{"formula": "AlN(0001) with 0.75 ML F (three per four top-layer Al atoms)", "case": "recoil ejection of AlF from the surface, 13.59 eV center-of-mass recoil of AlF along the outward normal, with its Al atom 1.67 Å below the highest atom and 3 Al-N bonds to the substrate, cell area 1.00 nm², T = 0 K, one trajectory", "xc": "r²SCAN molecular dynamics", "AlF height at 7.2 fs relative to its initial position [Å]": 0.53, "AlF height at 14.85 fs relative to its initial position [Å]": 1.04, "AlF height at 23.82 fs relative to its initial position [Å]": 1.53, "AlF height at 36.22 fs relative to its initial position [Å]": 2.04, "AlF height at 55.01 fs relative to its initial position [Å]": 2.55, "AlF height at 77.46 fs relative to its initial position [Å]": 3.05}